Calculated properties

## InBi4Se7 [P-3m1]
r2SCAN+rVV10 results
ε_2^inter(3 eV): 29
ε_2^inter(5 eV): 4.6

## In3AsSe2S [Pmn2_1]
r2SCAN+rVV10 results
5s-projected electron count per In site in the occupied bands: 1.0
mean energy of the filled indium 5s states measured from the valence band edge: -6.35 eV
5p-projected electron count per In site in the occupied bands: 1.6
4s-projected electron count per As site in the occupied bands: 1.5
mean energy of the filled arsenic 4s states measured from the valence band edge: -10.91 eV
4p-projected electron count per As site in the occupied bands: 3.8

## Y2Mo3O12 [P-421m]
r²SCAN results
energy spacing of the two uppermost valence bands: 0.00 eV

## In2Y5O2 [Imma]
r²SCAN results
bulk modulus: 74 GPa